According to DFT-HSE06, Ba3PbZr2O9 (No. 164) has a formation energy of -2.85 eV/atom.
At the DFT-r2SCAN level, Si3Ge7 (No. 160) shows a hole mass (harmonic mean over directions) of 0.109 m_e.